DFT results

crystal	functional	remark	result
Ag diffusion along the (10-11)[1-210] symmetric tilt grain boundary in hcp Ru	RPBE	the same calculation in r2SCAN missed its lab check	total activation energy for diffusion along [1-210] 3.38 eV; total activation energy for diffusion along [10-1-2] 3.97 eV; activation energy in the easiest direction minus the bulk value -1.06 eV; lowest grain-boundary diffusion activation energy relative to bulk, including the segregation energy -1.37 eV
diffusive transport of zinc in the bulk of rhodium	r2SCAN	this method missed its lab check	Q = E_f + Em (E_f = 0 if no defect must form) 3.48 eV